DFT results

Task: estimate the r²SCAN and r²SCAN+rVV10 result for tetragonal MgCd₂ZnSe₄ (magnesium cadmium zinc selenide) (I4̄, no. 82).
Answer: largest linear electro-optic coefficient 3.11 pm/V, largest product of the cubed refractive index and the Pockels coefficient 43.1 pm/V and highest n³r normalized by the relative permittivity in the field direction 4.90 pm/V

Q: What does r2SCAN meta-GGA give for orthorhombic Y₃GaO₆ (yttrium gallium oxide) (Cmc2₁, no. 36)?
A: The largest linear electro-optic coefficient is 1.77 pm/V, the largest product of the cubed refractive index and the Pockels coefficient is 13.8 pm/V and the highest n³r normalized by the relative permittivity in the field direction is 1.03 pm/V.

Task: estimate the r2SCAN meta-GGA result for RbSb(SO4)F2 (Pna21).
Answer: largest linear electro-optic coefficient 3.82 pm/V, largest product of the cubed refractive index and the Pockels coefficient 16.8 pm/V and highest n³r normalized by the relative permittivity in the field direction 1.38 pm/V

Q: What does r2SCAN meta-GGA give for rhombohedral TlCd(NO₂)₃ (R3, no. 146)?
A: The largest linear electro-optic coefficient is 5.21 pm/V, the largest product of the cubed refractive index and the Pockels coefficient is 31.1 pm/V and the highest n³r normalized by the relative permittivity in the field direction is 2.89 pm/V.

Task: estimate the r2SCAN meta-GGA result for orthorhombic Y₃NbO₇ (yttrium niobium oxide) (C222₁, no. 20).
Answer: largest linear electro-optic coefficient 1.14 pm/V, largest product of the cubed refractive index and the Pockels coefficient 10.7 pm/V and highest n³r normalized by the relative permittivity in the field direction 0.33 pm/V

Task: estimate the r2SCAN meta-GGA result for monoclinic Lu₃Y₁₃O₂₄ (lutetium yttrium oxide) (C2, no. 5).
Answer: largest linear electro-optic coefficient 0.22 pm/V, largest product of the cubed refractive index and the Pockels coefficient 1.65 pm/V and highest n³r normalized by the relative permittivity in the field direction 0.13 pm/V

Task: estimate the r2SCAN meta-GGA result for triclinic Ag₂AlAsS₄ (P1, no. 1).
Answer: largest linear electro-optic coefficient 16.2 pm/V, largest product of the cubed refractive index and the Pockels coefficient 280 pm/V and highest n³r normalized by the relative permittivity in the field direction 22.7 pm/V

Q: What does r²SCAN and r²SCAN+rVV10 give for orthorhombic C₂H₂O₄Pb (P2₁2₁2₁, no. 19)?
A: The largest linear electro-optic coefficient is 1.26 pm/V, the largest product of the cubed refractive index and the Pockels coefficient is 7.82 pm/V and the highest n³r normalized by the relative permittivity in the field direction is 0.57 pm/V.

Q: What does r²SCAN and r²SCAN+rVV10 give for monoclinic C₁₂H₂₂CaO₁₄ (C2, no. 5)?
A: The largest linear electro-optic coefficient is 1.10 pm/V, the largest product of the cubed refractive index and the Pockels coefficient is 4.48 pm/V and the highest n³r normalized by the relative permittivity in the field direction is 1.08 pm/V.

Task: estimate the r2SCAN meta-GGA result for tetragonal Sr₂Cu₂SeSF₂ (P4mm, no. 99).
Answer: largest linear electro-optic coefficient 0.79 pm/V, largest product of the cubed refractive index and the Pockels coefficient 8.40 pm/V and highest n³r normalized by the relative permittivity in the field direction 0.64 pm/V

Task: estimate the r2SCAN meta-GGA result for LiSi2N3 (Cmc21).
Answer: largest linear electro-optic coefficient 0.74 pm/V, largest product of the cubed refractive index and the Pockels coefficient 6.11 pm/V and highest n³r normalized by the relative permittivity in the field direction 0.64 pm/V

Q: What does r²SCAN and r²SCAN+rVV10 give for monoclinic MgCdSe₂ (magnesium cadmium selenide) (Cm, no. 8)?
A: The largest linear electro-optic coefficient is 2.81 pm/V, the largest product of the cubed refractive index and the Pockels coefficient is 32.7 pm/V and the highest n³r normalized by the relative permittivity in the field direction is 4.09 pm/V.

Task: estimate the r2SCAN meta-GGA result for Si2(CN2)N2 (Aea2).
Answer: largest linear electro-optic coefficient 0.50 pm/V, largest product of the cubed refractive index and the Pockels coefficient 2.79 pm/V and highest n³r normalized by the relative permittivity in the field direction 0.49 pm/V

Q: What does r2SCAN meta-GGA give for orthorhombic Sr₂BiVO₆ (strontium bismuth vanadium oxide) (Cmc2₁, no. 36)?
A: The largest linear electro-optic coefficient is 2.10 pm/V, the largest product of the cubed refractive index and the Pockels coefficient is 13.4 pm/V and the highest n³r normalized by the relative permittivity in the field direction is 0.88 pm/V.

Task: estimate the r²SCAN and r²SCAN+rVV10 result for Ba(PF6)2 (P-4m2).
Answer: largest linear electro-optic coefficient 2.47 pm/V, largest product of the cubed refractive index and the Pockels coefficient 6.13 pm/V and highest n³r normalized by the relative permittivity in the field direction 1.50 pm/V

Task: estimate the r²SCAN and r²SCAN+rVV10 result for tetragonal Al₂SnTe (aluminum tin telluride) (I4̄2d, no. 122).
Answer: largest linear electro-optic coefficient 3.59 pm/V, largest product of the cubed refractive index and the Pockels coefficient 138 pm/V and highest n³r normalized by the relative permittivity in the field direction 10.3 pm/V

Task: estimate the r2SCAN meta-GGA result for hexagonal K₂TiF₆ (potassium titanium fluoride) (P6₃mc, no. 186).
Answer: largest linear electro-optic coefficient 0.62 pm/V, largest product of the cubed refractive index and the Pockels coefficient 2.04 pm/V and highest n³r normalized by the relative permittivity in the field direction 0.29 pm/V

Task: estimate the r2SCAN meta-GGA result for Sr2TaN3 (Cmc21).
Answer: largest linear electro-optic coefficient 3.05 pm/V, largest product of the cubed refractive index and the Pockels coefficient 33.2 pm/V and highest n³r normalized by the relative permittivity in the field direction 2.58 pm/V

Q: What does r²SCAN and r²SCAN+rVV10 give for hexagonal In₄Se₃S (P6₃mc, no. 186)?
A: The largest linear electro-optic coefficient is 0.38 pm/V, the largest product of the cubed refractive index and the Pockels coefficient is 7.00 pm/V and the highest n³r normalized by the relative permittivity in the field direction is 0.91 pm/V.

Task: estimate the r2SCAN meta-GGA result for orthorhombic RbB₃O₅ (P2₁2₁2₁, no. 19).
Answer: largest linear electro-optic coefficient 0.58 pm/V, largest product of the cubed refractive index and the Pockels coefficient 2.04 pm/V and highest n³r normalized by the relative permittivity in the field direction 0.40 pm/V

Q: What does r²SCAN and r²SCAN+rVV10 give for tetragonal MgInAlTe₄ (magnesium indium aluminum telluride) (I4̄, no. 82)?
A: The largest linear electro-optic coefficient is 5.29 pm/V, the largest product of the cubed refractive index and the Pockels coefficient is 99.3 pm/V and the highest n³r normalized by the relative permittivity in the field direction is 10.3 pm/V.

Task: estimate the r2SCAN meta-GGA result for tetragonal SrGeN₂ (I4̄2d, no. 122).
Answer: largest linear electro-optic coefficient 3.38 pm/V, largest product of the cubed refractive index and the Pockels coefficient 42.2 pm/V and highest n³r normalized by the relative permittivity in the field direction 2.78 pm/V

Task: estimate the r2SCAN meta-GGA result for orthorhombic PtF₄ (platinum fluoride) (Fdd2, no. 43).
Answer: largest linear electro-optic coefficient 4.20 pm/V, largest product of the cubed refractive index and the Pockels coefficient 29.1 pm/V and highest n³r normalized by the relative permittivity in the field direction 8.17 pm/V

Task: estimate the r2SCAN meta-GGA result for CdBeO2 (I-42d).
Answer: largest linear electro-optic coefficient 2.33 pm/V, largest product of the cubed refractive index and the Pockels coefficient 20.4 pm/V and highest n³r normalized by the relative permittivity in the field direction 1.96 pm/V